Simulation summary

Task: estimate the r2SCAN+rVV10 result for H adatom on clean NiO(100) (areal density of adsorbates: 0.73 nm⁻²) (remark: no Hubbard U).
Answer: shortest bond from adsorbate H to surface Ni 1.43 Å

Task: estimate the RPBE result for Mo (No. 229) (tensile axis ∥ [210], all other σij = 0) (remark: the same calculation in r2SCAN missed its lab check).
Answer: ideal tensile strength (ITS, first local maximum in true stress) 23.8 GPa

Q: What does r2SCAN + Landauer transport give for the asymmetric 105° grain boundary (-1 -7 0)/(0 0 1) in C49 ZrSi2 (remark: this method missed its lab check on pure metals' clean boundaries; may not be converged)?
A: The AR is 4.28 fΩ m², the mean electron reflection probability for incidence from the (-1 -7 0) grain is 48.2 %, the mean electron reflection probability for incidence from the (0 0 1) grain is 64.7 % and the areal Landauer conductance is 0.1318 ×10¹⁵ S/m².

Q: What does LAK on r2SCAN geometries give for In2O3 (Ia-3) doped on In sites at an atomic ratio Mo/(Mo + In) = 6.25% (1.9×10²¹ cm⁻³) (uncharged dopants in a regular array, each next to 6 oxygen atoms, r2SCAN lattice as before doping, point symmetry -3 at the dopant, SOC ignored) (remark: not checked against measurements; another form is close in energy, and other methods may prefer it; dopant states pin the Fermi level, so the carrier count is an estimate)?
A: The conduction electron group velocity as a fraction of the undoped band's at the filling level for one electron per dopant atom, corrected for folding by the dopant superlattice is 0.96, the fraction of spectral weight remaining in the unfolded conduction band at the one-electron-per-dopant filling level is 95 %, the site-projected CB weight on Mo (at the filling level for 1 electron/dopant) is 2.5 % and the fraction of the conduction band on the replaced host atom prior to doping, at the filling level for one electron per dopant is 3.5 %.

Task: estimate the r2SCAN-D4//ωB97X-D3(BJ) result for the gas-phase dissociative ionization e⁻ + Sn(OMe)3 → Sn(OMe)2⁺ (rearranged) + OCH3 + 2 e⁻ (remark: not checked against measurements).
Answer: thermochemical threshold at 0 K 9.50 eV

Task: estimate the LC-ωPBE-D3(BJ)/SMD//B3LYP-D4 result for the cleavage of the Si–O bond in the Zr silicate model cluster Si(OH)3-OZr(OH)3 by aqueous HF (3 additional explicit waters, etchant concentration 1 mol/L, associative mechanism, alternative to the lowest-energy path located) (remark: this method missed its lab check; the metal has fewer neighbors than in many solids, so may react far more easily than its film; the metal may hold too few waters; forms with a further bridge, which can be much lower, were left out).
Answer: ΔG‡ at 25 °C (maximum rise in G from the reactants or any prior minimum) 66.1 kJ/mol

Q: What does LAK on r2SCAN geometries give for a Ga atom (bonded to 5 O; 3.33 Å from the defect) at interstitial H (charge -1; as H on metal; nearest metals Ga at 1.6 Å, Zn at 1.8 Å, Ga at 3.0 Å, Ga at 3.3 Å and Zn at 3.4 Å) in amorphous In-Ga-Zn oxide (In:Ga:Zn = 1:3:2) (remark: such values missed their lab check; a learned potential made the glass; usually not the lowest form at this charge)?
A: The NQCC C_Q for Ga-71 is -13.3 MHz.

Q: What does r2SCAN give for the hafnium oxide HfO2 (No. 14) (monoclinic baddeleyite, a < b < c, β = 100°, under uniaxial compressive stress along [001]) (remark: past the first instability in r2SCAN)?
A: The [010] lateral strain at a longitudinal compressive strain of 20% is 4.2 %, the [010] lateral strain at a longitudinal compressive strain of 22% is 4.7 %, the [010] lateral strain at a longitudinal compressive strain of 24% is 5.4 %, the [010] lateral strain at a longitudinal compressive strain of 25% is 6.1 % and the [010] lateral strain at a longitudinal compressive strain of 25.5% is 6.6 %.

Q: What does r2SCAN+rVV10 give for Li-site Yb at the (11-20) 180° domain boundary in R3c LiNbO3 (Y domain wall, defect in charge state +2 at fractional (0.25, 0.25, 0.25) of the non-polar rhombohedral parent cell, 82 Å² of wall area per defect) (remark: not checked against measurements)?
A: The domain-wall propagation barrier in the absence of the defect, at equal wall area is 0.212 eV.

Q: What does optB88-vdW//rev-vdW-DF2 give for AlBr2 adsorbed on Al-terminated Al3Ti(110) (remark: the same calculation in rev-vdW-DF2 missed its lab check)?
A: The formation energy, ΔE_form, using solid Al, HBr gas and H2 gas as references is -3.75 eV.

Task: estimate the ωB97X-D3(BJ) result for gaseous C2H6 (name: ethane).
Answer: zero-point vibrational energy (ZPVE) 2.043 eV, minimum harmonic frequency ω_min 306 1/cm and highest harmonic vibrational frequency 3139 1/cm

Task: estimate the r2SCAN+rVV10 result for F adsorbed on clean Ge(100)-p(2×2) with tilted dimers, 9.4 atoms/nm² (1.28 nm^2 surface supercell) (remark: a rebuilt layer, which a real surface needn't reach; from a provisional projection).
Answer: baseline mean ICOHP per surviving Ge–Ge back bond, prior to modification, surface Ge that goes on to bond 1 added F -4.86 eV and mean ICOHP per intact Ge–Ge back bond in the modified surface, surface Ge carrying 1 added F -5.18 eV

Task: estimate the r2SCAN result for an O atom (bonded to 3 In; 2.59 Å from the defect) at interstitial H (charge -1; as H on metal; nearest metals In at 1.8 Å, In at 2.0 Å, In at 2.8 Å, In at 3.2 Å and In at 3.3 Å) in amorphous form of In2O3 (remark: such values missed their lab check; a learned potential made the glass; usually not the lowest form at this charge).
Answer: electric quadrupole coupling constant C_Q of the O-17 nucleus 5.55 MHz and electric field gradient asymmetry parameter 0.31

Task: estimate the r2SCAN+rVV10 result for a 4-atom Ir cluster on α-cristobalite SiO2(101) with 4.9 F per nm² (lowest flat-lying form) (remark: the flat form isn't level).
Answer: closest Ir···Ir contact within the cluster 2.25 Å, distance to the nearest surface F atom 2.31 Å, qB(cluster) 0.08 e, ms of the cluster (Hirshfeld, net) 6.0 μ_B and cluster/support interaction energy with the isolated cluster kept at its adsorbed geometry (positive for attraction) 1.01 eV

Q: What does RPBE give for interfacial Sn in the coincidence cell of Cu(111) on Ta-terminated trigonal Ta2N(0001) (one solute atom per 0.72 nm², with Ta2N strained -1.2% and -1.2% to fit a 13:9 surface-cell match at 13.9° rotation) (remark: the same calculation in r2SCAN missed its lab check; an idealized interface, with no sites tried inside the Ta2N; the conductor would break within itself first)?
A: The solute-induced change in the work of separation per solute atom in the Rice-Wang model, solute on the Ta2N side after fracture (negative = embrittling) is -1.20 eV.

Task: estimate the r2SCAN result for a Ga atom (bonded to 4 O at 1.84 to 1.88 Å) in amorphous In-Ga-Zn-O (In:Ga:Zn = 1:4:1) (pristine, quenched model 1) (remark: such values missed their lab check; a learned potential made the glass).
Answer: NQCC C_Q for Ga-71 8.3 MHz and electric field gradient asymmetry parameter 0.70

Task: estimate the ωB97M-V//ωB97X-D3(BJ) result for the CH3CHCF3⁻ + H dissociation channel of electron attachment to an isolated CF3CH2CH3 molecule (parent molecule: 1,1,1-trifluoropropane) (remark: not checked against measurements).
Answer: thermochemical threshold at 0 K 3.11 eV

Q: What does r2SCAN give for an O atom (bonded to 2 Ga and 1 Zn; to 3 Ga and 1 Zn without the defect; 3.19 Å from the defect) at an O vacancy (charge 0; the missing O was bonded to 2 Ga and 2 Zn; nearest metals Zn at 1.6 Å, Ga at 1.6 Å, Zn at 2.2 Å, Ga at 2.3 Å and Ga at 3.2 Å) in amorphous gallium-zinc oxide (5:1 Ga:Zn) (remark: not checked against measurements; a learned potential made the glass; with the core hole its sign may differ)?
A: The initial-state O 1s core-level shift (CLS) from the mean O binding energy in the defect-free film is -0.36 eV and the initial-state O 1s core-level binding energy shift relative to the same atom in the defect-free structure is -0.45 eV.

Q: What does ωB97M(2)//PBE0-D3(BJ) give for the gas-phase reaction [AlMe2Et]2 → 2 AlMe2Et?
A: The ΔH_diss(298 K) is 83.9 kJ/mol.

Task: estimate the r2SCAN result for an O atom (bonded to 1 In and 2 Zn; 3.96 Å from the defect) at an O vacancy (charge +2; the missing O was bonded to 3 In; nearest metals In at 2.1 Å, In at 2.3 Å, In at 2.9 Å, Zn at 2.9 Å and Zn at 3.1 Å) in amorphous indium-zinc oxide (1:5 In:Zn) (remark: such values missed their lab check; a learned potential made the glass; includes a lasting rearrangement of the glass).
Answer: electric quadrupole coupling constant C_Q of the O-17 nucleus 4.02 MHz and electric field gradient asymmetry parameter 0.89

Q: What does HISS give for N on O's site in amorphous InGaZnO4 of low density (5.53 g/cm³) (at an O site originally bonded to Zn at 1.96 Å, In at 2.05 Å, In at 2.07 Å, Fermi level at the conduction band minimum, against ½N2 and ½O2) (remark: a learned potential made the glass; not checked against measurements, and a related check on crystals missed; a single hole may be bound too weakly; one site in one model)?
A: The defect formation energy E^f[X^q] for q = 0 is 4.47 eV.

Q: What does r2SCAN+rVV10 give for the reaction Hf(NMe2)4 → Hf(NMe2)3* + NMe2* (Hf(NMe2)4 = tetrakis(dimethylamido)hafnium) at a full inhibitor layer of bis(dimethylamino)dimethylsilane (bound by SiMe2(NMe2)2 + H* → SiC4H12N* + C2H7N; 1.4 per nm²), less one molecule per cell, on Cu2O(100) with 5.6 bridging OH per nm² (a model of copper's native oxide) (1.43 nm² cell) (remark: not checked against measurements; in the adsorbed product the ligand only bridges to the surface)?
A: The final-state energy with products adsorbed, relative to reactants at infinite separation is -1.51 eV.

Q: What does r2SCAN give for cleavage on the (11-20) plane of Al2O3 (R-3c) (corundum-type structure, cut between atomic planes 0.54 Å apart, with O outermost on both sides)?
A: The areal density of broken bonds is 22.4 per nm² and the P-wave modulus perpendicular to the plane is 505 GPa.

Task: estimate the LDA result for polar orthorhombic HfO2 (space group 29) with cation-site Al at 6.25% and compensating O vacancies on 1.56% of the O sublattice ((001) film, equibiaxial strain +2%, one SQS realization (Hf30Al2O63), lowest unconstrained path found for polarization switching in 32 f.u.) (remark: not checked against measurements; the path passes a structure below both polar states; its saddle is one of uniform reversal).
Answer: activation barrier for ferroelectric switching 36.8 meV per formula unit